First-principles data

a free-standing (112) film of 8 cation layers cut from tetragonal (P42/nmc) ZrO2 (indexed on a 3.6 × 3.6 × 5.2 Å cell, with 1 NH3 taken up on each face per 37 Å² cell) was studied in one-shot HSE06 on r2SCAN+rVV10 orbitals and geometries (remark: not checked against measurements; it may have no barrier to the lower form; sensitive to the arrangement of H; only metastable; the k-mesh can miss a band edge), where its IP (surface with the higher vacuum level) equals 6.76 eV, its depth of the valence band maximum below the lower of the two surface vacuum levels equals 6.63 eV, its electron affinity Eea of the termination with the higher vacuum energy equals 2.10 eV, its χ (surface with lower E_vac) equals 1.96 eV and its calculated VBM–CBM gap (counting any surface states) equals 4.67 eV. Within r2SCAN+rVV10, a free-standing (101) film of 6 cation layers cut from tetragonal (P42/nmc) HfO2 (indexed on a 3.6 × 3.6 × 5.2 Å cell, bare, doped with 1 N for O and 1 F for O per 45 Å² cell, dopants in the outermost cation layer) (remark: not checked against measurements; the doped film is only metastable; the k-mesh can miss a band edge) is found to have an ionisation energy at the face closer to the dopants of 6.85 eV, a VBM depth below the far-side vacuum level of 7.16 eV, a χ (dopant-side surface) of 2.15 eV, an electron affinity Eea of the film face away from the dopants of 2.46 eV and a calculated VBM–CBM gap (counting any surface states) of 4.70 eV. a free-standing (100) slab of antipolar orthorhombic (Pbca) Hf0.5Zr0.5O2 with 4 cation layers (indexed on a 10.0 × 5.2 × 5.1 Å cell, Hf and Zr in alternate planes, bare) was studied in one-shot HSE06 on r2SCAN+rVV10 orbitals and geometries (remark: this method missed its lab check; the k-mesh can miss a band edge), where its mean bulk-based ionization potential (IP) of the top and bottom surfaces equals 8.59 eV.